SrCa2Zn4 (space group Immm) / the RPA on formation and cohesion (on r²SCAN's orbitals) / formation energy by the RPA: -0.20 eV per atom / cohesive energy by the RPA: 1.49 eV per atom
Ag2GaBO4 (space group I-4) / r²SCAN / formation energy: -1.5 eV per atom
Cu5SnO4(BO3)2 (space group P21/c) / r²SCAN+U / bulk modulus: 105 GPa
Mn3Rh13 (space group Amm2) / r²SCAN / shear modulus: 127 GPa / Young's modulus: 322 GPa
ZnGaAsS (space group R3m) / HSE / least vertical distance from the electrons' band to the next, near its edge, in HSE06, up to 5 eV: 0.59 eV
ordered In0.5GaAl0.5O3 (space group Pna21) / HSE / theoretical band gap: 4.2 eV
Cu3Mn3Te8 (01-15) (space group R-3m) / r²SCAN / surface energy: 0.3 J/m²
Ti6Ga4N (space group C2221) / HSE / theoretical band gap: 0.0 eV
Sr4Nb2O9 (space group P63/m) / r²SCANh / formation energy: -3.2 eV per atom
Cu2CdSiTe4 (space group I-42m), gap: HSE06, wavelength: 589, thickness: 500 / r²SCAN with independent particles and HSE06's gap, at long wavelengths / long-wave refractive index by independent particles: 3.08 / long-wave birefringence by independent particles: 0.099
CuZn3InS5 (space group C2221) / r²SCANh, of the electrons alone, at long wavelengths / birefringence: 0.017 / refractive index: 2.406
BaNb2O3(AsO4)2 (space group R-3c) / r²SCAN / lattice thermal conductivity along a at 300 K by the Boltzmann equation in r2SCAN: 1.36 W/(m K) / lattice thermal conductivity along b at 300 K by the Boltzmann equation in r2SCAN: 1.36 W/(m K) / lattice thermal conductivity along c at 300 K by the Boltzmann equation in r2SCAN: 1.05 W/(m K) / free path beyond which half of the heat is carried at 300 K by the Boltzmann equation in r2SCAN: 1.7 nm / mean lattice thermal conductivity with one isotope of each element at 300 K by the Boltzmann equation in r2SCAN: 1.26 W/(m K) / share of the heat-carrying phonons' scattering that is by four-phonon collisions at 300 K by the Boltzmann equation in r2SCAN: 21.7 %